Q: What does r2SCAN+rVV10 give for the etch step (*Si)2SiCl2 + F(g) → (*Si)SiCl2F + *Si• (F• breaking the Si-Si back bond; once the site has reacted with 1 Cl2) on Si(111) covered by 1 ML Cl (one per top Si atom) (A = 1.15 nm² per surface cell) (remark: this method missed its lab check on barriers; an adsorbed atom starts beneath the surface; includes the strain of a crowded layer; no saddle was found; semilocal DFT tends to lower or remove radicals' barriers; the barrier from the intact adsorbed state is unknown)?
A: The activation barrier relative to the initial state is 0.00 eV.

Q: What does HSE06-D3(BJ)//r2SCAN+rVV10 give for the ligand transfer F* + Al(C2H5)3 → C2H5* + AlF(C2H5)2, which hands C2H5 to a top Hf atom (originally bonded to 6 F) on amorphous HfF4 (1.39 nm² cell) (remark: r2SCAN+rVV10 missed its lab check on barriers; a higher saddle may lie on the way; a lower path may exist; one site of one small amorphous model)?
A: The energy barrier from the adsorbed state is 0.35 eV, the relative energy of the transition state, with the separated reactants as zero is -1.10 eV and the activation energy of the reverse reaction, measured from the adsorbed products is 0.75 eV.

Task: estimate the rev-vdW-DF2//r2SCAN+rVV10 result for the reaction AsH3(g) → AsH2* + H* (dissociative adsorption; AsH2 goes to the Al rest atom and H to the Al adatom) at an adatom and the nearest rest atom (bare Al and bare Al) on clean 2×2-reconstructed AlN(0001) with aluminum adatoms (lateral cell size 1.00 nm²) (remark: r2SCAN+rVV10 missed its lab check on barriers; one fragment hasn't reached its own site).
Answer: reaction barrier with respect to the adsorbed initial state 0.46 eV and energy of the activated complex with the isolated reactants taken as zero -0.56 eV

Q: What does HSE06-D3(BJ)//r2SCAN+rVV10 give for the reaction H(g) + CH3* → CH2* + H2(g) (abstraction by a radical) at a surface C atom on otherwise H-passivated C(110) diamond surface (with an H-terminated C neighbour, 1.07 nm² supercell) (remark: r2SCAN+rVV10 missed its lab check on barriers)?
A: The energy barrier measured from the adsorbed state is 0.17 eV, the ΔE‡ measured from the infinitely separated reactants is 0.13 eV, the reverse reaction barrier relative to the adsorbed product state is 0.59 eV and the overall energy barrier including desorption (largest rise from any state to a later one) is 0.17 eV.

Task: estimate the rev-vdW-DF2//r2SCAN+rVV10 result for the reaction F* + H* → HF(g) (recombinative desorption) at the two atoms of one dimer (Ge-F and Ge-H) on otherwise Cl-passivated Ge(001)-2×1 surface (lateral cell area of 2.56 nm²) (remark: r2SCAN+rVV10 missed its lab check on barriers).
Answer: activation barrier 1.47 eV and reverse reaction barrier relative to the adsorbed product state 0.85 eV

Q: What does rev-vdW-DF2//r2SCAN+rVV10 give for the etch step (*O)3SiF + HF(g) + HF(g) → (*O)2SiF2 + *OH + HF(g) (HF breaking the Si-O back bond, with a second HF as the proton's relay) on α-cristobalite SiO2(101) with 4.9 single silanols per nm² (1.63 nm² cell) (remark: r2SCAN+rVV10 missed its lab check on barriers)?
A: The energy barrier from the adsorbed state is 1.46 eV, the relative energy of the transition state, with the separated reactants as zero is 0.25 eV and the activation energy of the reverse reaction, measured from the adsorbed products is 0.36 eV.

Task: estimate the HSE06-D3(BJ)//r2SCAN+rVV10 result for the reaction CH3* + H* → CH4(g) (recombinative desorption) at two top atoms that face each other across a trough (In-CH3 and N-H) on otherwise uncovered (10-10) surface of InN (lateral cell area of 1.61 nm²) (remark: r2SCAN+rVV10 missed its lab check on barriers).
Answer: activation barrier 1.73 eV and reverse reaction barrier relative to the adsorbed product state 0.71 eV

Q: What does r2SCAN+rVV10 give for the etch step F2(g) → F (on 1 Hf) + F (on 2 Hf), with the surface's O-Hf and O-O formed, and Hf-O parted (F2 breaking its F-F bond) on bare monoclinic HfO2(-111) (1.31 nm² cell) (remark: not checked against measurements; no saddle was found)?
A: The activation barrier relative to the initial state is 0.00 eV.

Task: estimate the r2SCAN+rVV10 result for the etch step (*N)3SiF + H(g) → (*N)2SiHF + *N• (H• breaking the Si-N back bond, from the Si side) on amorphous Si3N4 with 4.3 F and 4.3 NH per nm² (at a site with one Si that starts bonded to F at 1.58, N at 1.73, N at 1.77 and N at 1.80 Å, whose 1.80 Å bond breaks, 1.16 nm² cell) (remark: this method missed its lab check on barriers; a lower path may exist; its edge-sharing tetrahedra may be unusually reactive; one patch of a glass that a learned potential made; one site of one small amorphous model; semilocal DFT tends to lower or remove radicals' barriers; the surface is metastable, as it has a lower form).
Answer: activation energy Ea with respect to the adsorbed reactant state 0.47 eV, transition-state energy minus the sum of the isolated reactant energies 0.30 eV, Ea (reverse) 0.91 eV and overall forward barrier (maximum energy rise between any two states in reaction order) 0.47 eV

Task: estimate the HSE06-D3(BJ)//r2SCAN+rVV10 result for the reaction AlMe2* → AlMe* + Me* (further dissociation; following AlMe3 → AlMe2* + Me*; the grafted Al is bonded to two O of the surface) on bare (101) surface of anatase TiO₂ (lateral cell area of 1.16 nm²) (remark: not checked against measurements).
Answer: activation barrier 0.59 eV and energy barrier of the reverse step 0.12 eV

Q: What does rev-vdW-DF2//r2SCAN+rVV10 give for the reaction SiH2Cl* + H* → SiH2* + HCl(g) (elimination from an adsorbed fragment; the group's Cl leaves with the other site's H, and its Si atom bonds to that site) at an atom of a step's edge and a top atom bonded to it (C-SiH2Cl and Si-H) on H-covered 4H-SiC(0001) with bilayer steps, apart from the reacting sites (lateral cell area of 2.62 nm²) (remark: not checked against measurements; the reference surface relaxed to a lower form)?
A: The activation barrier is 2.68 eV.

Q: What does RPBE//r2SCAN+rVV10 give for the reaction O-TiCl3* + H2O → O-TiCl2(OH)* + HCl (co-reactant's ligand exchange; following O-H* + TiCl4 → O-TiCl3* + HCl; the grafted Ti is bonded to one O and two OH of the surface) on (0001) surface of α-Al₂O₃, hydroxylated with 15.3 bridging OH per nm² (lateral cell size 1.37 nm²) (remark: r2SCAN+rVV10 missed its lab check on barriers)?
A: The reaction barrier with respect to the adsorbed initial state is 0.87 eV, the energy of the activated complex with the isolated reactants taken as zero is 0.54 eV, the reverse barrier height measured from the adsorbed product state is 0.58 eV and the overall energy barrier including desorption (largest rise from any state to a subsequent one) is 0.87 eV.

Q: What does r2SCAN+rVV10 give for the reaction O-H* + MoO2Cl2 → O-MoO2Cl* + HCl (first ligand exchange) on hydroxylated wurtzite ZnO(10-10), with 3.0 terminal OH, 3.0 bridging OH and 3.0 H2O per nm² (lateral cell size 1.34 nm²) (remark: this method missed its lab check on barriers; other bonds change too)?
A: The reaction barrier with respect to the adsorbed initial state is 0.60 eV, the energy of the activated complex with the isolated reactants taken as zero is -0.74 eV, the reverse barrier (from the adsorbed state) is 0.52 eV and the overall energy barrier including desorption (largest rise from any state to a subsequent one) is 0.83 eV.

Task: estimate the HSE06-D3(BJ)//r2SCAN+rVV10 result for the reaction PH3(g) → PH2* + H* (dissociative adsorption; PH2 goes to the Ga atom and H to the Sb atom) at two bonded surface atoms (bare Ga and bare Sb) on clean GaAs(110) (1.35 nm² cell) (remark: r2SCAN+rVV10 missed its lab check on barriers).
Answer: energy barrier measured from the adsorbed state 1.54 eV, ΔE‡ measured from the infinitely separated reactants 0.60 eV and energy barrier of the reverse step 0.62 eV

Q: What does HSE06-D3(BJ)//r2SCAN+rVV10 with a ωB97M-V cluster correction give for the etch step (*Si)2GeCl2 + HCl(g) → (*Si)GeCl3 + *SiH (HCl breaking the Ge-Si back bond; once the site has reacted with 1 HCl) on Si0.5Ge0.5(100)-(2×1), with one Cl on each dimer atom (at the Ge that starts bonded to Cl at 2.17, Cl at 2.19, Si at 2.41 and Si at 2.43 Å, whose 2.43 Å bond breaks, 1.22 nm² cell) (remark: r2SCAN+rVV10 missed its lab check on barriers; includes the strain of a crowded layer; one random arrangement of the alloy)?
A: The activation energy Ea with respect to the adsorbed reactant state is 2.23 eV, the transition-state energy minus the sum of the isolated reactant energies is 2.04 eV, the Ea (reverse) is 2.42 eV and the overall forward barrier (maximum energy rise between any two states in reaction order) is 2.23 eV.

Q: What does rev-vdW-DF2//r2SCAN+rVV10 give for the etch step *Ga + *NH2 + HF(g) → *Ga-F + NH3(g) (HF turning NH2 into NH3; once the site has reacted with 1 HF) on (10-10) face of GaN with one F adsorbed on each topmost Ga site and one H on each topmost N site (0.99 nm² slab model) (remark: not checked against measurements; a higher saddle may lie on the way; the saddle covers only a later part of the step)?
A: The activation energy Ea with respect to the adsorbed reactant state is 1.12 eV and the transition-state energy minus the sum of the isolated reactant energies is 0.57 eV.

Q: What does HSE06-D3(BJ)//r2SCAN+rVV10 give for the reaction Sb(CH3)3(g) → Sb(CH3)2* + CH3* (dissociative adsorption; Sb(CH3)2 goes to the As atom and CH3 to the In atom) at two bonded surface atoms (bare In and bare As) on clean (110)-oriented InAs surface (lateral cell area of 1.57 nm²) (remark: r2SCAN+rVV10 missed its lab check on barriers; a higher saddle may lie on the way)?
A: The energy barrier measured from the adsorbed state is 2.08 eV, the ΔE‡ measured from the infinitely separated reactants is 0.79 eV and the energy barrier of the reverse step is 2.14 eV.